With r2SCAN+rVV10 on rescaled rev-vdW-DF2 geometries, we obtain for subsurface interstitial O under the Al/Rh-terminated RhAl(110) surface (1.3 O atoms/nm², most stable site 2.15 to 4.3 Å deep) (remark: the same calculation in rev-vdW-DF2 missed its lab check on pure metals) an absorption energy (O taken from gaseous H2O minus H2, negative if exothermic) of 3.05 eV and an energy relative to O on the surface of 3.73 eV. With rev-vdW-DF2, we obtain for subsurface interstitial B under the Si-terminated ZrSi2(021) surface (axes c < a < b, 1.6 B atoms/nm², most stable site 2.58 to 5.16 Å deep) (remark: this method missed its lab check on pure metals; metastable, as a structure with a displaced host atom lies lower) an absorption energy (B taken from gaseous BH3 minus 3/2 H2, negative if exothermic) of 0.79 eV and an energy relative to B on the surface of 1.56 eV. Calculations on interstitial hydrogen just below the molybdenum (100) surface (areal hydrogen concentration 1.3 nm⁻², lowest-energy configuration with the atom in the first 2.15 Å below the surface) with rev-vdW-DF2 (remark: this method missed its lab check on pure metals) yield an absorption energy (H taken from gaseous ½ H2, negative if exothermic) of 0.49 eV and an energy relative to H on the surface of 1.22 eV. With BEEF-vdW on rescaled rev-vdW-DF2 geometries, we obtain for subsurface interstitial H under the ferromagnetic Ni(100) surface (1.8 H atoms/nm², most stable site up to 2.15 Å deep) (remark: the same calculation in rev-vdW-DF2 missed its lab check on pure metals) an absorption energy (H taken from gaseous ½ H2, negative if exothermic) of 0.38 eV and an energy relative to H on the surface of 0.66 eV. Calculations on Al-terminated θ-CuAl2(001) with subsurface interstitial F (1.4 × 10¹⁴ F atoms/cm², most stable position in the 2.15–5 Å depth range) with rev-vdW-DF2 (remark: this method missed its lab check on pure metals) yield an absorption energy (F taken from gaseous HF minus ½ H2, negative if exothermic) of -0.51 eV. Calculations on O in a subsurface interstitial site of stepped Ir(211) (areal oxygen concentration 1.4 nm⁻², lowest-energy configuration with the atom in the first 2.15 Å below the surface) with r2SCAN+rVV10 on rescaled rev-vdW-DF2 geometries (remark: the same calculation in rev-vdW-DF2 missed its lab check on pure metals) yield an absorption energy (O taken from gaseous H2O minus H2, negative if exothermic) of 3.65 eV and an energy relative to O on the surface of 3.89 eV. Calculations on subsurface interstitial H under the Ti(0001) surface (1.9 H atoms/nm², most stable site up to 2.15 Å deep) with BEEF-vdW on rescaled rev-vdW-DF2 geometries (remark: the same calculation in rev-vdW-DF2 missed its lab check on pure metals; magnetic, but relaxed without spin) yield an absorption energy (H taken from gaseous ½ H2, negative if exothermic) of -0.28 eV and an energy relative to H on the surface of 0.70 eV. With r2SCAN+rVV10 on rescaled rev-vdW-DF2 geometries, we obtain for interstitial chlorine just below the tantalum (110) surface (1.6 × 10¹⁴ Cl atoms/cm², most stable position in the 2.15–4.3 Å depth range) (remark: the same calculation in rev-vdW-DF2 missed its lab check on pure metals) an absorption energy (Cl taken from gaseous HCl minus ½ H2, negative if exothermic) of 2.47 eV and an energy relative to Cl on the surface of 5.21 eV.